When VCrNiAl7 (I4/mmm) (no spin) is calculated with r²SCAN, the density is 4.24 g/cm³, the cohesive energy is 4.07 eV/atom and the states at Fermi level is 0.334 per eV per atom.

When RbNi₂Se₂ (I4/mmm, #139) is calculated with r2SCAN+rVV10, the largest atomic moment is 0.97 μB, the magnetisation is 0.27 T, the size of the spin polarisation at Fermi level is 37 % and the lead of parallel spins over the best other order is 6 meV per magnetic atom.

We ran PBE+U on BaNi₂PtO₆ (P312, #149) and found that its volume is 14.9 Å³ per atom.

When RbRuSe₂ (C2/c, #15) is calculated with r2SCAN linear response, Monte Carlo, the Néel temperature by linear response is 244 K.

We ran DD-r2SCANH with spin-orbit coupling on PbHfCl₆ (P3̄1c, #163) and found that its calculated band gap is 4.90 eV.

We ran r²SCAN on L10 TaIr and found that its formation energy is -0.65 eV per atom.

When GdNi₃IrB (P6/mmm, #191) is calculated with r²SCAN, the density is 11.42 g/cm³, the energy above competing phases is 71 meV/atom, the cohesive energy is 5.65 eV/atom and the states at Fermi level is 0.58 per eV per atom.

We ran r²SCAN on MnGeTe₃ (R3̄, #148) and found that its net magnetic moment is 0.80 μB per atom.

When RbMnCrTe₂ (I4̄m2, #119) is calculated with r2SCAN+rVV10, the volume is 29.2 Å³ per atom.

When Sr₂Mg₃H₁₀ (C2/m, #12) is calculated with r²SCAN, the density is 2.50 g/cm³, the energy above competing phases is 1 meV/atom and the cohesive energy is 2.58 eV/atom.

When Pr₃Ru₃I (R3̄m, #166) is calculated with PBEsol (remark: 4f moments left out), the net magnetic moment is 0.00 μB per atom.

When Ba₂SbI (R3̄m, #166) is calculated with HSE06, the calculated band gap is 1.50 eV.

When HfRhAl (Pnma, #62) is calculated with r²SCAN, the net magnetic moment is 0.00 μB per atom.

When HfMoSn4 (P4/nbm) is calculated with r²SCAN, the density is 9.21 g/cm³, the energy above competing phases is 43 meV/atom, the cohesive energy is 4.26 eV/atom and the states at Fermi level is 0.54 per eV per atom.

We ran PBEsol on CuBS2 (I-42d) and found that its net magnetic moment is 0.00 μB per atom.

When FeMoO₄ (Cmcm, #63) is calculated with r2SCAN+U, the density is 4.37 g/cm³ and the energy above competing phases is 18 meV/atom. In experiments on FeMoO4 (β (MnMoO4 type, monoclinic), C2/m), the density is 4.368 g/cm³ (X-ray density).

We ran PBE on EuB₃C₃ (Pm3̄n, #223) and found that its bulk modulus is 236 GPa.

When Na2Ni2TiO5 (Cm) is calculated with r2SCAN+U, the net magnetic moment is 0.00 μB per atom.

We ran r²SCAN on Lu₂Fe₃Si (R3̄m, #166) and found that its formation energy is -0.33 eV per atom.

When Li₂Er₃Rh₅ (R3̄m, #166) is calculated with r²SCAN, the volume is 16.7 Å³ per atom.

We ran r²SCAN on zircon-type YVO₄ and found that its density is 4.24 g/cm³, its energy above competing phases is -205 meV/atom and its cohesive energy is 6.65 eV/atom. As measured, YVO4 (I41/amd) has a density of 4.22 g/cm³ (298 K).

When Ca₂Co₄GaP₃ (P4mm, #99) is calculated with r²SCAN, the volume is 14.6 Å³ per atom.

When LaCrN₂ (Fdd2, #43) is calculated with r²SCAN, the largest atomic moment is 2.19 μB, the magnetisation is 0.61 T, the size of the spin polarisation at Fermi level is 51 % and the lead of parallel spins over the best other order is 22 meV per magnetic atom.

We ran r²SCAN on Ca₃Mn₄Si₄ (I4/mmm, #139) and found that its largest atomic moment is 3.59 μB, its magnetisation is 0.00 T, its size of the spin polarisation at Fermi level is 0.0 % and its lead of parallel spins over the best other order is -235 meV per magnetic atom.